Calculated properties

compound	symmetry	theory	remark	result	lab value
KCu4S3	P4/mmm	r2SCAN meta-GGA	-	high-frequency edge of the phonon DOS 305 cm⁻¹; centroid of the phonon DOS 150 cm⁻¹; T_D derived from the average phonon frequency 288 K; maximum phonon gap width Δω_max 17 cm⁻¹; vibrational zero-point energy 27.9 meV per atom; c_V(298 K) 0.484 J/(g K)	-
SrBaNI	R-3m	r2SCAN+rVV10	-	high-frequency edge of the phonon DOS 410 cm⁻¹; centroid of the phonon DOS 138 cm⁻¹; T_D derived from the average phonon frequency 264 K; maximum phonon gap width Δω_max 11 cm⁻¹; vibrational zero-point energy 25.6 meV per atom; c_V(298 K) 0.260 J/(g K)	-
Ti₂CaBaO₆	Amm2	r2SCAN meta-GGA	-	high-frequency edge of the phonon DOS 831 cm⁻¹; ω_LO,max at Γ 823 cm⁻¹; centroid of the phonon DOS 338 cm⁻¹; T_D derived from the average phonon frequency 648 K; maximum phonon gap width Δω_max 61 cm⁻¹; vibrational zero-point energy 62.8 meV per atom	-
WGdO₄Br	P-1	r2SCAN meta-GGA	-	high-frequency edge of the phonon DOS 996 cm⁻¹; ω_LO,max at Γ 991 cm⁻¹; centroid of the phonon DOS 316 cm⁻¹; T_D derived from the average phonon frequency 606 K; maximum phonon gap width Δω_max 334 cm⁻¹; vibrational zero-point energy 58.8 meV per atom	-
CsCl-type RhHf	-	r2SCAN meta-GGA	-	high-frequency edge of the phonon DOS 170 cm⁻¹; centroid of the phonon DOS 98 cm⁻¹; T_D derived from the average phonon frequency 188 K; maximum phonon gap width Δω_max 0 cm⁻¹; vibrational zero-point energy 18.2 meV per atom; c_V(298 K) 0.174 J/(g K)	RhHf (phase not stated): Debye temperature = 270 K (calorimetric, annealed 3 h at 1600 C)
RbZn(HSeO3)2Cl	P2/c	r2SCAN meta-GGA	-	high-frequency edge of the phonon DOS 3157 cm⁻¹; ω_LO,max at Γ 3155 cm⁻¹; centroid of the phonon DOS 513 cm⁻¹; T_D derived from the average phonon frequency 984 K; maximum phonon gap width Δω_max 1817 cm⁻¹; vibrational zero-point energy 95.3 meV per atom	-
CaScAlSiO6	C2	r2SCAN meta-GGA	-	high-frequency edge of the phonon DOS 1048 cm⁻¹; ω_LO,max at Γ 1048 cm⁻¹; centroid of the phonon DOS 449 cm⁻¹; T_D derived from the average phonon frequency 861 K; maximum phonon gap width Δω_max 89 cm⁻¹; vibrational zero-point energy 83.5 meV per atom	-
CrCdO₄	Cmcm	r2SCAN meta-GGA	-	high-frequency edge of the phonon DOS 1017 cm⁻¹; ω_LO,max at Γ 1017 cm⁻¹; centroid of the phonon DOS 386 cm⁻¹; T_D derived from the average phonon frequency 740 K; maximum phonon gap width Δω_max 326 cm⁻¹; vibrational zero-point energy 71.7 meV per atom	-
Na₂S·5H₂O	Cmcm	r2SCAN+rVV10	-	high-frequency edge of the phonon DOS 3596 cm⁻¹; ω_LO,max at Γ 3583 cm⁻¹; centroid of the phonon DOS 1042 cm⁻¹; T_D derived from the average phonon frequency 1999 K; maximum phonon gap width Δω_max 1601 cm⁻¹; vibrational zero-point energy 193.7 meV per atom	-
BaZnPF	P4/nmm	r2SCAN meta-GGA	-	high-frequency edge of the phonon DOS 366 cm⁻¹; ω_LO,max at Γ 366 cm⁻¹; centroid of the phonon DOS 175 cm⁻¹; T_D derived from the average phonon frequency 336 K; maximum phonon gap width Δω_max 28 cm⁻¹; vibrational zero-point energy 32.6 meV per atom	-
FeBi₂O₆	P4₂/mnm	r2SCAN+U	has imaginary modes; may be too low, without LO-TO splitting	high-frequency edge of the phonon DOS 593 cm⁻¹	-
Bi₄Au₃Y₃	I-43d	r2SCAN+rVV10	-	high-frequency edge of the phonon DOS 154 cm⁻¹; centroid of the phonon DOS 96 cm⁻¹; T_D derived from the average phonon frequency 183 K; maximum phonon gap width Δω_max 8 cm⁻¹; vibrational zero-point energy 17.8 meV per atom; c_V(298 K) 0.144 J/(g K)	-
Ba₂MnB₂O₆	R-3m	r2SCAN+U	-	high-frequency edge of the phonon DOS 1318 cm⁻¹; ω_LO,max at Γ 1318 cm⁻¹; centroid of the phonon DOS 437 cm⁻¹; T_D derived from the average phonon frequency 838 K; maximum phonon gap width Δω_max 250 cm⁻¹; vibrational zero-point energy 81.2 meV per atom	-
CaBa₂F₈	C2/m	r2SCAN meta-GGA	has imaginary modes; may be too low, without LO-TO splitting	high-frequency edge of the phonon DOS 390 cm⁻¹	-
Zn₄B₂S₆O₂₅	P-3	r2SCAN meta-GGA	-	high-frequency edge of the phonon DOS 1480 cm⁻¹; ω_LO,max at Γ 1477 cm⁻¹; centroid of the phonon DOS 537 cm⁻¹; T_D derived from the average phonon frequency 1030 K; maximum phonon gap width Δω_max 134 cm⁻¹; vibrational zero-point energy 99.9 meV per atom	-
spinel In₅AgS₈	-	r2SCAN meta-GGA	-	high-frequency edge of the phonon DOS 366 cm⁻¹; centroid of the phonon DOS 186 cm⁻¹; T_D derived from the average phonon frequency 356 K; maximum phonon gap width Δω_max 21 cm⁻¹; vibrational zero-point energy 34.5 meV per atom; c_V(298 K) 0.343 J/(g K)	-